When an ordered monolayer of the thiol C12H23F3S (R-SH → RS* + ½ H2, R = 12,12,12-trifluorododecyl) on clean Cu(100) (4.51 molecules per nm², 2 per cell) is calculated with optB88-vdW on rev-vdW-DF2 geometries (remark: not checked against measurements; noisy by about 0.05 eV), the bare-surface work function Φ_0 is 4.85 eV.